DFT results

K3CuO (Pm-3m)
functional: r2SCAN+rVV10
average volume per atom: 29 Å³/atom